Q: What does HSE06 (relaxed in HSE06) + transition-state theory with r2SCAN prefactors give for amorphous indium gallium tin oxide (In:Ga:Sn = 4:1:1 in atomic ratio) with interstitial hydrogen (remark: a learned potential made the glass; the activation energy is too high, to judge by measurements on In-Ga-Zn oxides)?
A: The standard deviation over samples of the activation energy of the defect's diffusivity at charge +1, 100 to 400 °C is 0.16 eV.

Task: estimate the HSE06 (relaxed in HSE06) + transition-state theory with r2SCAN prefactors result for amorphous indium gallium zinc oxide (In:Ga:Zn = 4:1:1 in atomic ratio) with interstitial hydrogen (remark: a learned potential made the glass; the activation energy is too high, to judge by measurements).
Answer: standard deviation over samples of the activation energy of the defect's diffusivity at charge +1, 100 to 400 °C 0.24 eV

Task: estimate the DD-PBE0 + transition-state theory with r2SCAN prefactors result for H interstitial defect in a-In-Ga-Sn-Zn-O (In:Ga:Sn:Zn = 2:1:1:2 at.) (remark: a learned potential made the glass; the activation energy is too high, to judge by measurements on In-Ga-Zn oxides).
Answer: standard deviation over samples of the activation energy of the defect's diffusivity at charge +1, 100 to 400 °C 0.22 eV